[r²SCAN+rVV10] Bi2Ru2O7(111) [Fd-3m]/LaOF(101) [P4/nmm] stack (remark: this method failed a lab check: work of separation): work of separation = 0.88 J/m²
[r²SCAN+rVV10] Sc(0001) deposited on Ti-terminated TiB2(0001): work of separation = 3.49 J/m², work of adhesion (at most twice the metal's surface energy) = 3.00 J/m², contact angle = 0 degrees, spacing = 2.62 Å
[r²SCAN+rVV10] Hf(0001) deposited on YVO4(110) (remark: the interface didn't stay intact; this method failed its lab check): work of separation = 2.33 J/m², work of adhesion (at most twice the metal's surface energy) = 2.33 J/m², contact angle = 86 degrees
[r²SCAN+rVV10] NiSi2(111) [Fm-3m]/BaSi2O5(100) [Pnma] stack (remark: this method failed a lab check: work of separation): work of separation = 0.25 J/m²
[r²SCAN+rVV10] TiN(100) [Fm-3m]/Co2AlSi2(11-20) [P-3m1] stack: work of separation = 1.68 J/m², shortest distance across = 1.94 Å, contact potential = -2.13 eV
[r²SCAN+rVV10] Cu2CdGeSe4(001) [I-42m]/AlInP2(001) [P-4m2] [zincblende (100)] stack: work of separation = 1.47 J/m², shortest distance across = 2.23 Å, interface dipole = -0.44 eV
[r²SCAN+rVV10] SrPd2(100) [Fd-3m]/InVO4(011) [Cmcm] stack (remark: this method failed a lab check: work of separation): work of separation = 2.63 J/m²
[r²SCAN+rVV10] Pm-3m LaMg(100) on P42/mnm MgF2(110) (remark: this method failed a lab check: work of separation): work of separation = 0.77 J/m²